Computed values

YWN3 (space group Pm), C substituting for N (site 2 of 3), 1 in 21 by r2SCAN+D3(BJ) (remark: doubtful: it includes the strain energy of another functional's geometry) => substitution energy 3.83 eV
ZnHg₂STe₂ (space group Cm, No. 8), substitutional selenium impurity at the tellurium site (SeTe) (site 2 of 4), site fraction 1/12 by HSE (remark: doubtful: it includes the strain energy of another functional's geometry) => substitution energy -0.34 eV
GeSi7 (space group C2/m), P substituting for Ge, 1 in 6 by r2SCAN+rVV10+SOC (remark: doubtful: it includes the strain energy of another functional's geometry) => substitution energy 0.33 eV
AlSr₃O₄F (space group I4/mcm, No. 140), substitutional potassium impurity at the strontium site (KSr) (10-fold site), site fraction 1/12 by PET-OMat-S (machine-learned potential) => substitution energy 3.01 eV
LaH6P3O12 (space group P3), As substituting for P, 1 in 9 by GGA-PBEsol (remark: doubtful: the cell isn't fully relaxed) => substitution energy 3.89 eV
GaTa₂C MAX phase, substitutional oxygen impurity at the carbon site (OC), site fraction 1/8 by r²SCAN => substitution energy -0.36 eV
TiMoSe2Te2 (space group P3m1), Bi substituting for Se (next to 3 Ti), 1 in 8 by LDA => substitution energy 2.25 eV
permingeatite (Cu₃SbSe₄), substitutional silicon impurity at the copper site (SiCu) (site 2 of 2), site fraction 1/24 by SevenNet-0 (machine-learned potential) => substitution energy -0.25 eV
Zn₄PdCa₂Si₃ (space group P-4m2, No. 115), substitutional gold impurity at the zinc site (AuZn) (site 3 of 3), site fraction 1/12 by r2SCAN+SOC (remark: doubtful: it includes the strain energy of another functional's geometry) => substitution energy -0.38 eV
γ-calcium sulfate (space group P6₄22, No. 181), substitutional tantalum impurity at the sulfur site (TaS), site fraction 1/6 by r2SCAN+D3(BJ) => substitution energy -0.24 eV
Ni₂CaP₂O₈ (space group R-3, No. 148), substitutional strontium impurity at the calcium site (SrCa), site fraction 1/4 by r²SCAN => substitution energy -0.68 eV
Nb₅Te₄ (space group I4/m, No. 87), substitutional selenium impurity at the tellurium site (SeTe), site fraction 1/12 by HSE => substitution energy -0.59 eV
B2 FeCo (space group Pm-3m, No. 221), substitutional tungsten impurity at the cobalt site (WCo), site fraction 1/16 by r²SCAN => substitution energy 1.82 eV
Zn₂HgCdTe₄ (space group P-4m2, No. 115), substitutional gallium impurity at the mercury site (GaHg), site fraction 1/4 by r²SCAN => substitution energy 0.47 eV
GaAu₂MgBa (space group I-4m2, No. 119), substitutional silver impurity at the gold site (AgAu), site fraction 1/10 by rMS-RPBEl (remark: doubtful: it includes the strain energy of another functional's geometry) => substitution energy 0.90 eV
Sc4As3Te (space group Cmmm), I substituting for Te, 1 in 4 by OFR2 (remark: doubtful: it includes the strain energy of another functional's geometry) => substitution energy 0.80 eV
FeCo₂Si (space group Fm-3m, No. 225), substitutional zinc impurity at the silicon site (ZnSi), site fraction 1/8 by AM05 (remark: doubtful: it includes the strain energy of another functional's geometry) => substitution energy 0.94 eV
RuLaBa₂O₆ (space group R-3, No. 148), substitutional lead impurity at the ruthenium site (PbRu), site fraction 1/4 by r²SCAN (remark: not the ground state) => substitution energy 2.31 eV
Al₃Ag₄MgCa₂ (space group P-4m2, No. 115), substitutional manganese impurity at the magnesium site (MnMg), site fraction 1/4 by AM05 (remark: doubtful: it includes the strain energy of another functional's geometry) => substitution energy 1.38 eV
Sn₅Ge₅Si₂ (space group Pm, No. 6), substitutional indium impurity at the germanium site (InGe) (next to 1 Ge and 3 Sn), site fraction 1/10 by PET-OMat-S (machine-learned potential) => substitution energy 0.48 eV
La2Sc3 (space group R-3m), Lu substituting for Sc (next to 3 La and 9 Sc), 1 in 21 by PET-OMAD-S (machine-learned potential) => substitution energy -0.32 eV
magnesium boron nitride (space group P4/mmm, No. 123), substitutional indium impurity at the boron site (InB), site fraction 1/8 by r²SCAN => substitution energy 5.29 eV
Ti3CoZn2 (space group P4/mmm), Ni substituting for Co, 1 in 4 by PET-OMat-S (machine-learned potential) => substitution energy 0.04 eV
ScHf2ZrN4 (space group P2/m), S substituting for N (next to 3 Hf, 1 Sc and 2 Zr), 1 in 16 by GGA-PBEsol => substitution energy 2.54 eV